Q: What does PET-MAD-S 1.6 (machine-learned potential) give for the C_{N} defect (next to 3 Hf and 3 Zr) in Zr5Hf3N8 (space group R-3m, no. 166) (on 1 of 16 sublattice sites)?
A: The substitutional energy is 1.2 eV.

Q: What does HSE06+D3(BJ) give for Pt substituting for Hf (site 2 of 3) in Hf3ZrS7Se (space group Pm) (1 in 6) (remark: doubtful: it includes the strain energy of another functional's geometry)?
A: The substitutional energy is 5.0 eV.